| Formula | Symmetry | Case | Theory | Remark | Work function [eV] |
|---|---|---|---|---|---|
| Ni-Al compound Ni<sub>5</sub>Al | Pmmn | (0 0 1) slab, 9.9 Å slab | PBEsol | - | 4.38 |
| SnTe<sub>3</sub> (tin telluride) | P4/nmm | (1 0 0) slab, 8.8 Å slab | MS-PBEl | - | 4.37 |
| Ba-Zn compound Ba<sub>2</sub>Zn | I4/mmm | (1 1 0) slab, 11.5 Å slab | r2SCAN+SOC | - | 2.43 |
| Ag-Sn compound Ag<sub>8</sub>Sn<sub>3</sub> | C2/m | (1 0 0) slab, 4.5 Å slab | TASK | - | 3.82 |
| Nb-Ru-Al compound Nb<sub>2</sub>Ru<sub>3</sub>Al | P4/mmm | (1 1 0) slab, 8.8 Å slab | WC | - | 4.23 |
| Sr-Cu-Al compound Sr<sub>2</sub>Cu<sub>3</sub>Al<sub>6</sub> | P-62m | (10-10) slab, 6.7 Å slab | rev-vdW-DF2 | - | 3.45 |
| SrRhAs (strontium rhodium arsenide) | P2<sub>1</sub>3 | (0 0 1) slab, 6.5 Å slab | r2SCAN+SOC | - | 3.27 |
| Rh-Cu compound RhCu<sub>5</sub> | - | (010) slab, approx. thickness 7 Å, Ni instead of the outermost Cu | HSE12s | doubtful | 4.35 |
| GeSi<sub>3</sub>C (11-20) surface | R-3m | 3.6 Å slab | LDA | - | 4.31 |
| ScTeI | - | Bi substituting for Te in a sheet, 1/12 substitution | HSE06 | doubtful: the k-mesh, or the interpolation on it, may be too coarse | 5.07 |
| Ag-Al compound Ag<sub>3</sub>Al | P-6m2 | (11-20) slab, 7.2 Å slab | HSE06 | doubtful | 4.25 |
| Mg<sub>2</sub>Ga<sub>2</sub>S<sub>2</sub>Se<sub>3</sub> | - | Cl substituting for S in a sheet, Cl doping level: 12.5% | r2SCAN | doubtful: the k-mesh, or the interpolation on it, may be too coarse | 3.74 |